Computed values

Formula  Case  Functional  Remark  Lower limit of log10 of the uptake rate on TiN(100) over that on SiO2 at 150 °C  Lower limit of log10 of the uptake rate on TiN(100) over that on SiO2 at 250 °C  Upper limit of log10 of the uptake rate on TiN(100) over that on SiO2 at 150 °C  Upper limit of log10 of the uptake rate on TiN(100) over that on SiO2 at 250 °C
bare TiN(100) surface versus an amorphous SiO2 surface with 4.1 OH per nm²  initial uptake of bis(cyclopentadienyl)dihydridomolybdenum after the inhibitor aniline (100 Pa; a full layer wherever it stays), precursor pressure of 10 Pa  transition-state theory on optB88-vdW//r2SCAN+rVV10 (no better than guessing on published processes)  r2SCAN+rVV10 missed its lab check on sticking probabilities; first steps on ideal surfaces, not a film's selectivity; one patch of a glass that a learned potential made; the limits are for a further step that takes 1 s or no time; the slab has a lower form; this approach missed its lab check on selectivity; uptake on SiO2 may be too high; uptake on TiN(100) is rough  -50.3  -40.4  -47.3  -38.4